We ran DFT-r2SCAN on Al3ScN4 in Cm, monoclinic and found that its Frohlich coupling (hole) is 2.6 and its Frohlich coupling (electron) is 0.69.

We ran DFT-r2SCAN on TiHf2O6 in P4_2/mnm, tetragonal and found that its Frohlich coupling (hole) is 3.1 and its Frohlich coupling (electron) is 4.9.

We ran DFT-r2SCAN on BeAg2GeS4 in I-4, tetragonal and found that its Frohlich coupling (hole) is 0.89 and its Frohlich coupling (electron) is 0.44.

We ran DFT-r2SCAN on LiNbO3-type zinc tin trioxide and found that its Frohlich coupling (hole) is 4.6 and its Frohlich coupling (electron) is 1.2.

When Ba3Te2Se in P-3m1, trigonal is calculated with DFT-r2SCAN, the Frohlich coupling (hole) is 2.2 and the Frohlich coupling (electron) is 1.9.

When AgAuP3 in C2/m is calculated with DFT-r2SCAN (remark: By 300 K the gap moves by over half of itself, which is too much for a theory of second order), the Frohlich coupling (hole) is 0.29 and the Frohlich coupling (electron) is 0.27.

We ran DFT-r2SCAN on alpha-stannous sulfide in Pnma, orthorhombic and found that its Frohlich coupling (hole) is 0.63 and its Frohlich coupling (electron) is 0.46.

We ran DFT-r2SCAN on In4As3P in P-43m and found that its Frohlich coupling (hole) is 0.20 and its Frohlich coupling (electron) is 0.054.

When copper zinc silicon selenide (Cu2ZnSiSe4) in Pmn2_1, orthorhombic is calculated with DFT-r2SCAN, the Frohlich coupling (hole) is 0.46 and the Frohlich coupling (electron) is 0.21.

We ran DFT-r2SCAN on chalcopyrite-type zinc germanium diphosphide and found that its Frohlich coupling (hole) is 0.13 and its Frohlich coupling (electron) is 0.14.

When Ba2BO3I in P-3m1, trigonal is calculated with DFT-r2SCAN, the Frohlich coupling (hole) is 6.8 and the Frohlich coupling (electron) is 2.8.

We ran DFT-r2SCAN on AgYTe2 in P-42_1m, tetragonal and found that its Frohlich coupling (hole) is 0.75 and its Frohlich coupling (electron) is 0.73.

We ran DFT-r2SCAN on chalcopyrite CuBSe2 in I-42d, tetragonal and found that its Frohlich coupling (hole) is 0.15 and its Frohlich coupling (electron) is 0.14.

We ran DFT-r2SCAN on β-Si3N4 in P63/m and found that its Frohlich coupling (hole) is 1.4 and its Frohlich coupling (electron) is 1.0.

We ran DFT-r2SCAN on CuAu-ordered Ga2SbAs in P-4m2, tetragonal and found that its Frohlich coupling (hole) is 0.071 and its Frohlich coupling (electron) is 0.026.

When CaSrSb in I4/mmm, tetragonal is calculated with DFT-r2SCAN, the Frohlich coupling (hole) is 1.1 and the Frohlich coupling (electron) is 0.48.

When Na3InP2O8 in C2/m, monoclinic is calculated with DFT-r2SCAN, the Frohlich coupling (hole) is 7.7 and the Frohlich coupling (electron) is 3.7.

When zirconium(IV) molybdate (ZrMo2O8) in C2/m, monoclinic is calculated with DFT-r2SCAN, the Frohlich coupling (hole) is 4.1 and the Frohlich coupling (electron) is 2.8.

When ZnSrAsO in P-3m1, trigonal is calculated with DFT-r2SCAN, the Frohlich coupling (hole) is 0.94 and the Frohlich coupling (electron) is 0.53.

When Zn2CaAs2 in P-3m1, trigonal is calculated with DFT-r2SCAN, the Frohlich coupling (hole) is 0.47 and the Frohlich coupling (electron) is 0.44.

When Ga4AsP3 in P-43m, cubic is calculated with DFT-r2SCAN, the Frohlich coupling (hole) is 0.19 and the Frohlich coupling (electron) is 0.17.

When GaInAs2 in I-42d, tetragonal is calculated with DFT-r2SCAN, the Frohlich coupling (hole) is 0.18 and the Frohlich coupling (electron) is 0.052.

We ran DFT-r2SCAN on AlGa3N4 in Cm, monoclinic and found that its Frohlich coupling (hole) is 1.5 and its Frohlich coupling (electron) is 0.51.

When NiSrLi2H6 in C2/m, monoclinic is calculated with DFT-r2SCAN, the Frohlich coupling (hole) is 2.3 and the Frohlich coupling (electron) is 2.5.